Computed values

[r2SCAN+U] tetragonal Ac₂CoFeO₆ [P4/mmm, No. 123]: actinium 5f occupation number per atom = 0.4, centroid of the occupied Ac 5f PDOS (E_VBM = 0) = -2.73 eV, oxygen 2p occupation number per atom = 4.9, centroid of the occupied O 2p PDOS (E_VBM = 0) = -2.63 eV
[r2SCAN+rVV10] Fr2TcCl6 [Fm-3m]: nearest-neighbour Tc–Cl distance = 2.37 angstrom, nearest-neighbour Fr–Cl distance = 3.66 angstrom
[r2SCAN] tetragonal Ba₅AgAu₄ [P4/mmm, No. 123]: wavelength of the reflectance dip = 390 nm, reflectance at the dip minimum = 17 %
[HSE06] manganese metasilicate clinopyroxene: calculated smallest direct band-gap energy Eg,dir = 4.31 eV